DFT results

According to r2SCAN meta-GGA, LiYF4 (space group I41/a) has an ε∞ (r2SCAN) of 2.24.

At the r2SCAN meta-GGA level, Cs3KRe2N6 (space group Cmc21) shows an ε∞ (r2SCAN) of 4.24.

At the r2SCAN meta-GGA level, monoclinic O5PdZn4 (space group No. 10) shows an ε∞ (r2SCAN) of 5.66.

At the r2SCAN meta-GGA level, orthorhombic Bi2O5Ti (space group No. 36) shows an ε∞ (r2SCAN) of 5.08.

At the r2SCAN meta-GGA level, orthorhombic hafnium germanate (HfGeO4) (space group No. 65) shows an ε∞ (r2SCAN) of 4.32.

According to r2SCAN meta-GGA, monoclinic AlAs3Li4Zn (space group No. 8) has an ε∞ (r2SCAN) of 8.16.

According to r2SCAN meta-GGA, cubic AuCl6Ge2Li (space group No. 205) has an ε∞ (r2SCAN) of 3.45.

According to r2SCAN meta-GGA, rhombohedral Cu3LiRe6S8Te3 (space group No. 167) has an ε∞ (r2SCAN) of 9.18.

According to r2SCAN meta-GGA, triclinic CsS6Sn4Tl3 (space group No. 2) has an ε∞ (r2SCAN) of 8.33.

At the r2SCAN meta-GGA level, monoclinic Ba2MgO3 (space group No. 15) shows an ε∞ (r2SCAN) of 3.72.

According to r2SCAN meta-GGA, orthorhombic KNaS2Te (space group No. 36) has an ε∞ (r2SCAN) of 6.51.

According to r2SCAN meta-GGA, tetragonal TlInSe2 (space group I4/mcm) has an ε∞ (r2SCAN) of 8.44.

According to r2SCAN meta-GGA, Rh2O3 (space group Pbca) has an ε∞ (r2SCAN) of 14.44.